diamond cubic elemental silicon, complex of an interstitial chromium atom and substitutional germanium (Cr_i–Ge_Si), charge +1, spin 5/2, about C2v symmetry, nucleus: Si with 4 Si at 2.33 to 2.35 Å, 4.8 Å from the atom with the most spin, mean of 2 alike by r2SCAN on HSE06 geometries (remark: the isotropic part lacks core polarization) -> ²⁹Si a_iso -3.52 MHz, ²⁹Si anisotropic HFCC A_aniso (A∥ = A_iso + 2A_aniso) -0.23 MHz
gaseous GeCl3I⁺, doublet, cation of: trichloroiodogermane by ωB97X-D3(BJ) -> I Hirshfeld spin population 0.93
gas-phase protolysis ScCp3 + HCl → ScCp2Cl + CpH by ωB97X-D3(BJ) -> R_Sc–C (reacting bond in reactant 1) 2.51 angstrom, MBO(Sc–C) for the reacting bond in the first reactant 1.66, Hirshfeld charge of Sc in the first reactant 0.43 e, d(H–Cl) of the reacting bond in the second reactant 1.28 angstrom, MBO(H–Cl) for the reacting bond in the second reactant 0.99
amorphous multicomponent oxide with In, Ga and Zn cations in a mole ratio of 3:2:1, In atom (bonded to 5 O; 3.13 Å from the defect) at interstitial H (charge +1; as a hydroxyl; nearest metals In at 2.6 Å, Ga at 2.6 Å, In at 2.8 Å, In at 3.1 Å and In at 3.1 Å) by DFT-r2SCAN (remark: not checked against measurements; a learned potential made the glass; includes a lasting rearrangement of the glass; without the cell's charged background, about 0.2 eV higher per unit of positive charge; with the core hole its sign may differ) -> initial-state chemical shift of the In 1s binding energy from its mean in the defect-free film 0.14 eV, initial-state In 1s core-level binding energy shift relative to the same atom in the defect-free structure -0.06 eV